First-principles data

We ran r2SCAN on PdNi3Au3In3 (space group P3m1, no. 156) (-2.4% biaxial strain in the (0001) plane) and found that its cell length a is 4.221 Å, its lattice parameter c is 10.89 Å, its density is 12.03 g/cm³, its mean nearest-neighbor separation is 2.579 Å, its shortest Pd–neighbor distance in the first coordination shell is 2.571 Å and its largest Pd–ligand distance in the first coordination shell is 2.938 Å.